We ran rev-vdW-DF2 on Cu(iPr-amd) adsorbed on Al-terminated θ-CuAl2(001) precovered with 6.6 CH3 per nm² (1.83 nm² cell, iPr-amd: N,N'-diisopropylacetamidinate) (remark: the surface itself rearranges; the layer rearranges into a higher form than its reference, and a lower one may exist) and found that its shortest bond from adsorbate Cu to surface Cu is 2.35 Å, its shortest bond from adsorbate Cu to surface Al is 2.52 Å, its shortest bond from adsorbate N to surface Al is 1.94 Å, its longest C-C bond length within the adsorbate is 1.54 Å, its Cu-N bond length within the adsorbate is 1.93 Å and its longest C-N bond length within the adsorbate is 1.49 Å. We ran rev-vdW-DF2 on Cu(CH3) on Cu(111) and found that its shortest bond from adsorbate Cu to surface Cu is 2.42 Å, its Cu-C bond length within the adsorbate is 1.92 Å and its C-H bond length within the adsorbate is 1.10 Å.